Q: What does ωB97M-V//PBE0-D3(BJ) give for gaseous ZnBr?
A: The multiplicity (2S + 1) of the ground state is 2.

Task: estimate the DFT-HSE06 result for interstitial Ir in 4H-SiC (space group P63mc) (in its lowest form at each charge) (remark: a charge isn't stable at this strain; not checked against measurements).
Answer: (+1/0) charge transition level above the VBM at -2% biaxial strain in the (001) plane 1.909 eV

Q: What does DFT-PBEsol give for anatase TiO2 with 1 Zn for Ti and 1 O vacancy in 12 formula units (lowest arrangement found, stress-free, space group Cm) (remark: not checked against measurements)?
A: The lowest zone-centre optical mode frequency (35-atom cell, LO–TO splitting neglected) is 64 cm^-1 and the highest zone-centre optical phonon frequency in the 35-atom cell without LO-TO splitting is 919 cm^-1.

Task: estimate the DFT-r2SCAN result for an In atom (bonded to 4 O; 2.85 Å from the defect) at interstitial H (charge -1; as a hydroxyl; nearest metals Zn at 2.5 Å, In at 2.7 Å, In at 2.9 Å, Zn at 3.0 Å and In at 3.4 Å) in amorphous InGaZnO4 of low density (5.24 g/cm³) (remark: such values missed their lab check, which had only other elements; a learned potential made the glass; the structure isn't a minimum in HSE06; it may ionize in a larger cell; metals trap two of the electrons, and in HSE06 such forms are almost never as stable as charge +1; the sign means little, as η is near 1).
Answer: ¹¹⁵In nuclear quadrupole coupling constant (C_Q) -206 MHz and EFG asymmetry parameter η 0.99

Task: estimate the PBE0-D3(BJ)/SMD//B3LYP-D4 with 12 explicit outer waters result for the reaction [WO2(OH)2(H2O)2] + C2H4O3 ⇌ [WO(C2H2O3)(OH)2(H2O)] + 2 H2O in aqueous solution (ligand, in any protonation state: glycolate) (remark: not checked against measurements, and ωB97M-V/SMD's mean absolute error on binding constants is 1.8 log units).
Answer: base-10 logarithm of the equilibrium constant at 25 °C 7.8

Q: What does one-shot HSE06 on r2SCAN+rVV10 orbitals and geometries give for a free-standing (101) film of 4 cation layers cut from polar orthorhombic (Pca21) HfO2 (polar axis c, 1×2 cell, with 1 × (O²⁻ added on the positive face and O²⁻ taken off on the negative face) per 73 Å² cell) (remark: not checked against measurements)?
A: The E(parent bulk) − E(monoclinic P21/c bulk) is 71.9 meV per cation.

Q: What does HSE06-D3(BJ)//r2SCAN+rVV10 give for the reaction AlCl3(g) → AlCl2* + Cl* (dissociative adsorption; AlCl2 goes to the N atom and Cl to the Ga atom) at two bonded surface atoms (bare Ga and bare N) on bare GaN (11-20) surface (A_cell = 1.14 nm²) (remark: its k-points omit Γ, so the gap may be too wide)?
A: The computed E_LUMO − E_HOMO of the thin slab before the step (surface states counted) is 3.94 eV, the position of the slab's highest filled level on the vacuum scale prior to the reaction step is -6.65 eV, the lowest unoccupied orbital energy of the unreacted slab on the vacuum scale is -2.70 eV, the computed thin-slab band gap with surface states for the activated complex is 3.59 eV and the computed energy gap of the thin slab including surface states with the products bound to the surface is 3.52 eV.

Task: estimate the PBE0-D3(BJ)//ωB97X-D3(BJ) result for the gas-phase dissociative ionization e⁻ + AlH2(OEt) → AlH(OEt) + H⁺ + 2 e⁻ (remark: not checked against measurements).
Answer: thermochemical onset at 0 K 17.01 eV